Calculated properties

With a collision-limit estimate on r2SCAN-D4//PBE0-D3(BJ), we obtain for the gas-phase reaction ReCp(CO)2(NMe3) → ReCp(CO)2 + NMe3 (remark: not checked against measurements) a log10 of an upper bound on the high-pressure rate constant in s⁻¹ at 200 °C of 0.4, a log10 of an upper bound on the high-pressure rate constant in s⁻¹ at 300 °C of 3.8 and a log10 of an upper bound on the high-pressure rate constant in s⁻¹ at 400 °C of 6.1. With a collision-limit estimate on ωB97M-V//PBE0-D3(BJ), we obtain for the gas-phase reaction ZnH(tBu) → ZnH + tBu (remark: not checked against measurements) a log10 of an upper bound on the high-pressure rate constant in s⁻¹ at 200 °C of -8.5, a log10 of an upper bound on the high-pressure rate constant in s⁻¹ at 300 °C of -3.8 and a log10 of an upper bound on the high-pressure rate constant in s⁻¹ at 400 °C of -0.5. With a collision-limit estimate on ωB97M-V//PBE0-D3(BJ), we obtain for the gas-phase reaction SiCl3(O2CH) → SiCl3 + O2CH (remark: not checked against measurements) a log10 of an upper bound on the high-pressure rate constant in s⁻¹ at 200 °C of -35.4, a log10 of an upper bound on the high-pressure rate constant in s⁻¹ at 300 °C of -25.9 and a log10 of an upper bound on the high-pressure rate constant in s⁻¹ at 400 °C of -19.2. With a collision-limit estimate on PBE0-D3(BJ), we obtain for the gas-phase reaction Y(NEtMe)3 → Y(NEtMe)2 + NEtMe (remark: not checked against measurements) a log10 of an upper bound on the high-pressure rate constant in s⁻¹ at 200 °C of -15.8, a log10 of an upper bound on the high-pressure rate constant in s⁻¹ at 300 °C of -9.4 and a log10 of an upper bound on the high-pressure rate constant in s⁻¹ at 400 °C of -4.9. With a collision-limit estimate on PBE0-D3(BJ), we obtain for the gas-phase reaction YCp2(NCO) → YCp2 + NCO (remark: not checked against measurements) a log10 of an upper bound on the high-pressure rate constant in s⁻¹ at 200 °C of -39.7, a log10 of an upper bound on the high-pressure rate constant in s⁻¹ at 300 °C of -29.6 and a log10 of an upper bound on the high-pressure rate constant in s⁻¹ at 400 °C of -22.5. Calculations on the gas-phase reaction Ge(nPr)Cl3 → GeCl3 + nPr with a collision-limit estimate on ωB97M-V//PBE0-D3(BJ) (remark: not checked against measurements) yield a log10 of an upper bound on the high-pressure rate constant in s⁻¹ at 200 °C of -15.1, a log10 of an upper bound on the high-pressure rate constant in s⁻¹ at 300 °C of -8.9 and a log10 of an upper bound on the high-pressure rate constant in s⁻¹ at 400 °C of -4.6. With a collision-limit estimate on CCSD(T)//PBE0-D3(BJ), we obtain for the gas-phase reaction SiH3(NH2) → SiH3 + NH2 (remark: not checked against measurements) a log10 of an upper bound on the high-pressure rate constant in s⁻¹ at 200 °C of -29.1, a log10 of an upper bound on the high-pressure rate constant in s⁻¹ at 300 °C of -20.9 and a log10 of an upper bound on the high-pressure rate constant in s⁻¹ at 400 °C of -15.2. With a collision-limit estimate on CCSD(T)//PBE0-D3(BJ), we obtain for the gas-phase reaction ScCl3 → ScCl2 + Cl (remark: not checked against measurements) a log10 of an upper bound on the high-pressure rate constant in s⁻¹ at 200 °C of -38.1, a log10 of an upper bound on the high-pressure rate constant in s⁻¹ at 300 °C of -28.5 and a log10 of an upper bound on the high-pressure rate constant in s⁻¹ at 400 °C of -21.7. With a collision-limit estimate on ωB97M-V//PBE0-D3(BJ), we obtain for the gas-phase reaction GaF3(PMe3) → GaF3 + PMe3 (remark: not checked against measurements) a log10 of an upper bound on the high-pressure rate constant in s⁻¹ at 200 °C of 0.4, a log10 of an upper bound on the high-pressure rate constant in s⁻¹ at 300 °C of 3.4 and a log10 of an upper bound on the high-pressure rate constant in s⁻¹ at 400 °C of 5.5. Calculations on the gas-phase reaction TiFCl3 → TiFCl2 + Cl with a collision-limit estimate on r2SCAN-D4//PBE0-D3(BJ) (remark: not checked against measurements) yield a log10 of an upper bound on the high-pressure rate constant in s⁻¹ at 200 °C of -27.8, a log10 of an upper bound on the high-pressure rate constant in s⁻¹ at 300 °C of -19.9 and a log10 of an upper bound on the high-pressure rate constant in s⁻¹ at 400 °C of -14.4. With a collision-limit estimate on PBE0-D3(BJ), we obtain for the gas-phase reaction IrBr3 → IrBr2 + Br (remark: not checked against measurements; a ground state's spin is unsure; spin-orbit coupling is treated only roughly) a log10 of an upper bound on the high-pressure rate constant in s⁻¹ at 200 °C of -7.9, a log10 of an upper bound on the high-pressure rate constant in s⁻¹ at 300 °C of -3.8 and a log10 of an upper bound on the high-pressure rate constant in s⁻¹ at 400 °C of -1.0. Calculations on the gas-phase reaction BiHMe2 → BiMe2 + H with a collision-limit estimate on ωB97M-V//PBE0-D3(BJ) (remark: not checked against measurements) yield a log10 of an upper bound on the high-pressure rate constant in s⁻¹ at 200 °C of -10.7, a log10 of an upper bound on the high-pressure rate constant in s⁻¹ at 300 °C of -6.0 and a log10 of an upper bound on the high-pressure rate constant in s⁻¹ at 400 °C of -2.7. With a collision-limit estimate on ωB97M-V//PBE0-D3(BJ), we obtain for the gas-phase reaction SiCpH3 → SiH3 + Cp (remark: not checked against measurements) a log10 of an upper bound on the high-pressure rate constant in s⁻¹ at 200 °C of -14.1, a log10 of an upper bound on the high-pressure rate constant in s⁻¹ at 300 °C of -8.4 and a log10 of an upper bound on the high-pressure rate constant in s⁻¹ at 400 °C of -4.4. Calculations on the gas-phase reaction GeH2Me2 → GeH2Me + Me with a collision-limit estimate on PBE0-D3(BJ) (remark: not checked against measurements) yield a log10 of an upper bound on the high-pressure rate constant in s⁻¹ at 200 °C of -16.9, a log10 of an upper bound on the high-pressure rate constant in s⁻¹ at 300 °C of -10.7 and a log10 of an upper bound on the high-pressure rate constant in s⁻¹ at 400 °C of -6.4. Calculations on the gas-phase reaction Ge(iPr-fmd)2 → Ge(iPr-fmd) + iPr-fmd (iPr-fmd: N,N'-diisopropylformamidinato) with a collision-limit estimate on ωB97M-V//PBE0-D3(BJ) (remark: not checked against measurements) yield a log10 of an upper bound on the high-pressure rate constant in s⁻¹ at 200 °C of -11.9, a log10 of an upper bound on the high-pressure rate constant in s⁻¹ at 300 °C of -6.0 and a log10 of an upper bound on the high-pressure rate constant in s⁻¹ at 400 °C of -1.9. Calculations on the gas-phase reaction TiCl3(OAc) → TiCl3 + OAc with a collision-limit estimate on ωB97M(2)//PBE0-D3(BJ) (remark: not checked against measurements) yield a log10 of an upper bound on the high-pressure rate constant in s⁻¹ at 200 °C of -24.9, a log10 of an upper bound on the high-pressure rate constant in s⁻¹ at 300 °C of -17.2 and a log10 of an upper bound on the high-pressure rate constant in s⁻¹ at 400 °C of -11.8. Calculations on the gas-phase reaction Ru(hfac)2 → Ru(hfac) + hfac (hfac: hexafluoroacetylacetonato) with a collision-limit estimate on ωB97M-V//PBE0-D3(BJ) (remark: not checked against measurements; a ground state's spin is unsure) yield a log10 of an upper bound on the high-pressure rate constant in s⁻¹ at 200 °C of -27.0, a log10 of an upper bound on the high-pressure rate constant in s⁻¹ at 300 °C of -18.4 and a log10 of an upper bound on the high-pressure rate constant in s⁻¹ at 400 °C of -12.4. Calculations on the gas-phase reaction BMe(NH2)2 → B(NH2)2 + Me with a collision-limit estimate on r2SCAN-D4//PBE0-D3(BJ) (remark: not checked against measurements) yield a log10 of an upper bound on the high-pressure rate constant in s⁻¹ at 200 °C of -26.0, a log10 of an upper bound on the high-pressure rate constant in s⁻¹ at 300 °C of -18.2 and a log10 of an upper bound on the high-pressure rate constant in s⁻¹ at 400 °C of -12.8. With a collision-limit estimate on PBE0-D3(BJ), we obtain for the gas-phase reaction InCl2(StBu) → InCl2 + StBu (remark: not checked against measurements) a log10 of an upper bound on the high-pressure rate constant in s⁻¹ at 200 °C of -10.9, a log10 of an upper bound on the high-pressure rate constant in s⁻¹ at 300 °C of -5.5 and a log10 of an upper bound on the high-pressure rate constant in s⁻¹ at 400 °C of -1.8. Calculations on the gas-phase reaction SiCl2(py) → SiCl2 + pyridine (py: pyridine) with a collision-limit estimate on ωB97M(2)//PBE0-D3(BJ) (remark: not checked against measurements) yield a log10 of an upper bound on the high-pressure rate constant in s⁻¹ at 200 °C of 7.1, a log10 of an upper bound on the high-pressure rate constant in s⁻¹ at 300 °C of 9.1 and a log10 of an upper bound on the high-pressure rate constant in s⁻¹ at 400 °C of 10.5. Calculations on the gas-phase reaction CoCl2(AsH3) → CoCl2 + AsH3 with a collision-limit estimate on PBE0-D3(BJ) (remark: not checked against measurements) yield a log10 of an upper bound on the high-pressure rate constant in s⁻¹ at 200 °C of 9.8, a log10 of an upper bound on the high-pressure rate constant in s⁻¹ at 300 °C of 10.8 and a log10 of an upper bound on the high-pressure rate constant in s⁻¹ at 400 °C of 11.6. Calculations on the gas-phase reaction Fe(C6H6)(chd) → Fe(chd) + C6H6 (chd: 1,3-cyclohexadiene) with a collision-limit estimate on ωB97M(2)//PBE0-D3(BJ) (remark: not checked against measurements; far from the other functionals) yield a log10 of an upper bound on the high-pressure rate constant in s⁻¹ at 200 °C of -35.0, a log10 of an upper bound on the high-pressure rate constant in s⁻¹ at 300 °C of -25.3 and a log10 of an upper bound on the high-pressure rate constant in s⁻¹ at 400 °C of -18.6. Calculations on the gas-phase reaction La(iBu)Cl2 → LaCl2 + iBu with a collision-limit estimate on PBE0-D3(BJ) (remark: not checked against measurements) yield a log10 of an upper bound on the high-pressure rate constant in s⁻¹ at 200 °C of -10.6, a log10 of an upper bound on the high-pressure rate constant in s⁻¹ at 300 °C of -5.3 and a log10 of an upper bound on the high-pressure rate constant in s⁻¹ at 400 °C of -1.6. Calculations on the gas-phase reaction GeMe3(NHtBu) → GeMe3 + NHtBu with a collision-limit estimate on PBE0-D3(BJ) (remark: not checked against measurements) yield a log10 of an upper bound on the high-pressure rate constant in s⁻¹ at 200 °C of -16.3, a log10 of an upper bound on the high-pressure rate constant in s⁻¹ at 300 °C of -10.0 and a log10 of an upper bound on the high-pressure rate constant in s⁻¹ at 400 °C of -5.6.